Compound, Space group, Theory, Result
Sr2ZrO2S2, I4/mmm, r2SCAN, electron effective mass in the ab plane 1.4 m_e; electron mass parallel to the c-axis 0.57 m_e
NaLiUBr6, P-31c, r2SCAN+U, electron effective mass in the ab plane 22 m_e